Compound, Symmetry, System, Method, Remark, Isotropic component of the germanium-73 hyperfine tensor [MHz], Uniaxial part (A∥ − A_iso)/2 of the Ge-73 hyperfine tensor [MHz]
beta-Si3N4, -, "Ge on the N site (Ge(N)), charge -2, spin 1/2, on the N site with 3 Si at a mean 1.74 Å, about Cs symmetry, nucleus: Ge with 3 Si at 2.19 to 2.22 Å, part of the defect, 2.19 Å from the atom with the most spin", DD-PBE0 on HSE06 geometries, this charge is never the stable one; the isotropic part lacks core polarization, 2.23, 0.21
zinc-blende SiGe, -, "Ge monovacancy (V(Ge)), an ordered alloy, charge -1, spin 1/2, about Cs symmetry, nucleus: Ge with 4 Si at 2.40 to 2.46 Å, 2.46 Å from the atom with the most spin", HSE06, "a lower, rearranged state exists; the state is in doubt; the ground state is unsure; the isotropic part lacks core polarization", -20.3, -2.78
c-Si, -, "Ge at an interstitial site (Ge(i)), charge +1, spin 1/2, about C3v symmetry, nucleus: Ge with 7 Si at 2.46 to 2.71 Å, part of the defect and with the most spin", HSE06, this charge is never the stable one; probably depends on the cell's size; the isotropic part lacks core polarization, -4.50, -10.8
tetragonal GeO2, -, "N on the O site (N(O)), charge +2, spin 1/2, about C1 symmetry, nucleus: Ge with 5 O at 1.76 to 2.18 Å and 1 N at 1.86 Å, 1.86 Å from the atom with the most spin", r2SCAN on HSE06 geometries, this charge is never the stable one; the isotropic part lacks core polarization, 14.8, 0.17
diamond-cubic Ge, Fd-3m, "vacancy of Ge next to a vacancy of Ge, at the measured lattice, charge -3, spin 1/2, about C1 symmetry, nucleus: Ge with 3 Ge at 2.48 to 2.50 Å, 3.34 Å from the atom with the most spin", HSE06, "probably depends on the cell's size; sensitive to the k-mesh; rough, as it's sensitive to the k-mesh; the isotropic part lacks core polarization", -86.6, -4.22
alpha-quartz SiO2, -, "Ge on the Si site neighboring C on the Si site (Ge(Si)–C(Si)), charge +1, spin 1/2, about C1 symmetry, nucleus: Ge with 4 O at 1.71 to 1.82 Å, part of the defect, 4.14 Å from the atom with the most spin", PBEsol on HSE06 geometries, the isotropic part lacks core polarization, 0.20, -0.03
2H-AlN, -, "Ge on the Al site (Ge(Al)), charge 0, spin 1/2, about Cs symmetry, nucleus: Ge with 4 N at 1.97 to 2.00 Å, part of the defect and with the most spin", r2SCAN on HSE06 geometries, this charge is never the stable one; the isotropic part lacks core polarization, -582, -7.88
bixbyite In2O3, Ia-3, "Ge on In's site next to N on O's site, charge +3, spin 1/2, on the In site with 6 O at a mean 2.19 Å, about C1 symmetry, nucleus: Ge with 4 O at 1.84 to 1.93 Å and 1 N at 1.87 Å, part of the defect, 1.87 Å from the atom with the most spin", PBEsol on HSE06 geometries, the isotropic part lacks core polarization, 18.1, 0.41